* RbPbMnBr5 [C2/c, No. 15]: r2SCAN+U+rVV10 V_zz(Rb) 3.95 ×10²¹ V/m², EFG asymmetry parameter η at the Rb site 0.22, absolute value of the nuclear quadrupole coupling constant of rubidium 12.8 MHz, maximum rubidium nuclear quadrupole resonance (NQR) frequency 6.43 MHz, V_zz(Pb) -20.8 ×10²¹ V/m², EFG asymmetry parameter η at the Pb site 0.13
* AgIn2Ga2 [Ibam]: DFT-r2SCAN V_zz(Ag) 2.69 ×10²¹ V/m², EFG asymmetry parameter η at the Ag site 0.22, V_zz(In) -3.83 ×10²¹ V/m², EFG asymmetry parameter η at the In site 0.63, absolute value of the nuclear quadrupole coupling constant of indium 71.5 MHz, maximum indium nuclear quadrupole resonance (NQR) frequency 11.5 MHz
* Ca2CuAu3Ge4 [P-4m2]: DFT-r2SCAN V_zz(Ca) 1.15 ×10²¹ V/m², EFG asymmetry parameter η at the Ca site 0.07, absolute value of the nuclear quadrupole coupling constant of calcium 1.13 MHz, maximum calcium nuclear quadrupole resonance (NQR) frequency 0.242 MHz, V_zz(Cu) -0.40 ×10²¹ V/m², EFG asymmetry parameter η at the Cu site 0.00
* YbAm2NbO6 [P21/c]: DFT-r2SCAN V_zz(Nb) -2.70 ×10²¹ V/m², EFG asymmetry parameter η at the Nb site 0.35, absolute value of the nuclear quadrupole coupling constant of niobium 20.9 MHz, maximum niobium nuclear quadrupole resonance (NQR) frequency 3.45 MHz
* MnVSb2O8 [Cmmm, No. 65]: r2SCAN+U V_zz(Mn) -8.90 ×10²¹ V/m², EFG asymmetry parameter η at the Mn site 0.38, absolute value of the nuclear quadrupole coupling constant of manganese 71.0 MHz, maximum manganese nuclear quadrupole resonance (NQR) frequency 20.7 MHz, V_zz(V) -11.3 ×10²¹ V/m², EFG asymmetry parameter η at the V site 0.47
* Hf2GeC [P63/mmc]: DFT-r2SCAN V_zz(Hf) 3.38 ×10²¹ V/m², EFG asymmetry parameter η at the Hf site 0.00, absolute value of the nuclear quadrupole coupling constant of hafnium 276 MHz, maximum hafnium nuclear quadrupole resonance (NQR) frequency 59.1 MHz, V_zz(Ge) -20.1 ×10²¹ V/m², EFG asymmetry parameter η at the Ge site 0.00
* LaNi2O4 [C2/c, No. 15]: r2SCAN+U V_zz(La) -11.0 ×10²¹ V/m², EFG asymmetry parameter η at the La site 0.69, absolute value of the nuclear quadrupole coupling constant of lanthanum 54.7 MHz, maximum lanthanum nuclear quadrupole resonance (NQR) frequency 11.1 MHz
* LaTiSiO5 [C2/c, No. 15]: r2SCAN+U V_zz(La) 23.8 ×10²¹ V/m², EFG asymmetry parameter η at the La site 0.46, absolute value of the nuclear quadrupole coupling constant of lanthanum 118 MHz, maximum lanthanum nuclear quadrupole resonance (NQR) frequency 24.8 MHz, V_zz(Ti) -4.73 ×10²¹ V/m², EFG asymmetry parameter η at the Ti site 0.09